First-principles data

r2SCAN+rVV10 gives hexagonal yttrium monoaluminate [P63/mmc] a mass per unit volume of 4.66 g/cm^3, a ΔE vs. competing phases of 130 meV per atom and an atomization energy per atom of 6.91 eV atom⁻¹. As measured, YAlO3 (orthorhombic perovskite, Pnma) has a density of 5.35 g/cm³. r2SCAN gives rhombohedral Ba4Ca2Al9 [R-3m] a mass per unit volume of 3.54 g/cm^3, a ΔE vs. competing phases of 38 meV per atom, an atomization energy per atom of 3.26 eV atom⁻¹ and a D(E_F) of 0.54 per eV per atom. r2SCAN predicts that orthorhombic LiZn(CO3)(OH) [Pmn21] has a mass per unit volume of 2.97 g/cm^3, a ΔE vs. competing phases of -4 meV per atom and an atomization energy per atom of 4.70 eV atom⁻¹. r2SCAN+rVV10 gives monoclinic RbSiHSe [P21/m] a mass per unit volume of 3.25 g/cm^3, a ΔE vs. competing phases of 45 meV per atom and an atomization energy per atom of 3.35 eV atom⁻¹. optB86b-vdW gives orthorhombic NbTeSe4 [Cmc21] a mass per unit volume of 5.70 g/cm^3, a ΔE vs. competing phases of 63 meV per atom and a D(E_F) of 0.36 per eV per atom. r2SCAN predicts that fluorite-type PtGa2 [Fm-3m] has a mass per unit volume of 10.63 g/cm^3, a ΔE vs. competing phases of -44 meV per atom, an atomization energy per atom of 4.40 eV atom⁻¹ and a D(E_F) of 0.36 per eV per atom. r2SCAN predicts that hexagonal KHo2Al7C7 [P-6m2] has a mass per unit volume of 4.74 g/cm^3 and a ΔE vs. competing phases of 49 meV per atom. r2SCAN+rVV10 predicts that monoclinic TlPb2Cl7 [C2/m] has a mass per unit volume of 5.30 g/cm^3, a ΔE vs. competing phases of 10 meV per atom and an atomization energy per atom of 3.02 eV atom⁻¹.